First-principles data

When Ta2WRe in Fm-3m is calculated with r2SCAN, the compression modulus is 280 GPa. When MAX-phase V2GaC is calculated with r2SCAN, the compression modulus is 189 GPa. When Bi7TaSi8O28 in P1 is calculated with r2SCAN, the compression modulus is 79 GPa. When Mn5Ga in Cmmm is calculated with r2SCAN, the compression modulus is 83 GPa. We ran r2SCAN on Gd7MnSc8O16 in R-3m and found that its compression modulus is 115 GPa. We ran r2SCAN on NiFeGaO4 in Imma and found that its compression modulus is 205 GPa. When Ca2CoIrO6 in P21/c is calculated with r2SCAN, the compression modulus is 160 GPa. When GaRu2O6 in P321 is calculated with r2SCAN, the compression modulus is 241 GPa. When KSbO3-type La3Ir3O11 is calculated with r2SCAN, the compression modulus is 162 GPa. When CaFeP in P4/nmm is calculated with r2SCAN, the compression modulus is 74 GPa. When InGa3Te4 in P63mc is calculated with r2SCAN+rVV10, the compression modulus is 25 GPa. We ran r2SCAN on CuPtPSe2 in Cmc21 and found that its compression modulus is 114 GPa. We ran r2SCAN on ErV3O9 in C2/c and found that its compression modulus is 30 GPa. When Zn2SnSiP4 in I-4 is calculated with r2SCAN, the compression modulus is 82 GPa. We ran r2SCAN+rVV10 on BaRhBi2 in Cmcm and found that its compression modulus is 60 GPa. We ran r2SCAN on CrRh18Zn10B8 in P4/mbm and found that its compression modulus is 211 GPa. We ran r2SCAN+rVV10 on Tm3N2 in P-3m1 and found that its compression modulus is 120 GPa. When SmNiIr in Imma is calculated with r2SCAN, the compression modulus is 165 GPa. When AuBiSb in C2 is calculated with r2SCAN+rVV10, the compression modulus is 56 GPa. When Bi3InSe6 in Pm is calculated with r2SCAN+rVV10, the compression modulus is 34 GPa. We ran r2SCAN on La4SiO2 in I4/mmm and found that its compression modulus is 73 GPa. We ran r2SCAN+rVV10 on YBe3As3 in R-3 and found that its compression modulus is 80 GPa. When Ta4W2Mo3 in P-3m1 is calculated with r2SCAN, the compression modulus is 252 GPa. We ran r2SCAN on Mg2In2S5 in P-3m1 and found that its compression modulus is 31 GPa.